{"formula": "Ge1 Mn3", "sg": "P63/mmc", "xc": "hybrid DFT (HSE06)", "total magnetic moment per atom [μ_B/atom]": 2.45, "measured": "Ge1 Mn3 (D0_22, I4/mmm): saturation moment per atom = 0.23 μB (298 K, composition Mn3.4Ge)"}
{"formula": "L12 Fe3Ga", "sg": "Pm-3m", "case": "Cu_Ga defect, 1/8 substitution", "xc": "DFT-PBEsol", "energy of substitution [eV]": 1.17}
{"formula": "N1 Nb2 Zr1", "sg": "P4/nmm", "case": "(100) face, 4.9-Å-thick slab", "xc": "r2SCAN+SOC", "surface energy per unit area [J/m2]": 2.38}
{"formula": "Al1 Mo2 W1", "sg": "Fm-3m", "case": "Mo_Al (q = 0) defect, pure-element reservoirs, 32-atom supercell", "xc": "SevenNet-l3i5 (machine-learned potential)", "defect formation energy [eV]": 0.11}